Simulation summary

1. NiP [Cmc21]: r2SCAN meta-GGA formation energy -0.44 eV per atom
2. As4 Hf1 Pd4 Ti1 Zr1 [#6]: r2SCAN+SOC (remark: The undoped crystal's own electrons and holes change the coefficient by 10 μV/K or more up to 10²⁰ per cm³ at 300 K, up to 10²¹ at 600 K and up to 10²¹ at 900 K, and the second set's often at heavier doping and lower temperature too. Those values hang on the overlap, and on giving electrons and holes the same relaxation time. r2SCAN can close a real gap. HSE06 gives these bands no gap) undoped carriers of each sign (300 K) 1.6e+20 per cm³, undoped carriers of each sign (600 K) 2.6e+20 per cm³, undoped carriers of each sign (900 K) 4.4e+20 per cm³
3. MgZn7Se8 [F-43m]: r2SCAN meta-GGA (remark: signs depend on the cell's orientation) electrons' part of the Pockels coefficient (r41) -2.12 pm/V
4. Ag2CdSnS4 [Pmn21], electrons: HSE06+SOC Seebeck coefficient at 300 K (doping 1e+18 per cm³) -270 μV/K, Seebeck coefficient at 300 K (doping 1e+19 per cm³) -105 μV/K, Seebeck coefficient at 300 K (doping 1e+20 per cm³) -28 μV/K
5. K1 Sb2 [#12]: r2SCAN+SOC (remark: The undoped crystal's own electrons and holes change the coefficient by 10 μV/K or more up to 10¹⁹ per cm³ at 600 K and up to 10²⁰ at 900 K, and the second set's often at heavier doping and lower temperature too. Those values, of which some even have their sign reversed, hang on the gap, and on giving electrons and holes the same relaxation time. r2SCAN usually makes a gap too narrow. HSE06 gives these bands a gap of 0.64 eV) undoped conductivity over relaxation time (third, 300 K) 0.00015 ×10¹⁸ per Ω m s, undoped conductivity over relaxation time (third, 600 K) 0.033 ×10¹⁸ per Ω m s, undoped conductivity over relaxation time (third, 900 K) 0.24 ×10¹⁸ per Ω m s
6. O3 Rh1 Y1 [#62], absolute temperature 600 K: r2SCAN meta-GGA lattice thermal conductivity (a) 3.4 W/(m K), lattice thermal conductivity (b) 2.4 W/(m K), lattice thermal conductivity (c) 2.1 W/(m K)
7. ordered Sr₁.₂₅Ca₀.₇₅Si [#6]: r2SCAN meta-GGA elastic constant (C44) 24.2 GPa, elastic constant (C55) 21.7 GPa, elastic constant (C66) 30.1 GPa, elastic constant (C15) 1.1 GPa, elastic constant (C25) 1.0 GPa, elastic constant (C35) -0.6 GPa
8. Ca1 Cu2 S2 [#164]: r2SCAN+SOC undoped conductivity over relaxation time (900 K) 0.00029 ×10¹⁸ per Ω m s
9. Ga₂O₃ (gallium oxide) [#194], absolute temperature 300 K: r2SCAN meta-GGA lattice thermal conductivity (a) 5.9 W/(m K), lattice thermal conductivity (b) 5.9 W/(m K), lattice thermal conductivity (c) 6.7 W/(m K) [lab value: Ga2O3 (β, C2/m): thermal conductivity 21 W/(m K)]
10. CoSb₂O₆ (cobalt antimonate) [#136]: r2SCAN+U and HSE06 static dielectric constant 10.4
11. O8 P2 Sr1 Ti1 [#15]: r2SCAN meta-GGA rms displacement along one axis at 0 K (Sr) 0.043 Å, rms displacement along one axis at 0 K (Ti) 0.039 Å, rms displacement along one axis at 0 K (P) 0.040 Å, rms displacement along one axis at 0 K (O) 0.059 Å
12. Co1 S3 Sb1 [#62], absolute temperature 600 K: r2SCAN meta-GGA median speed (heat carriers along the worst direction) 1.4 km/s, median lifetime (heat carriers along the worst direction) 6.3 ps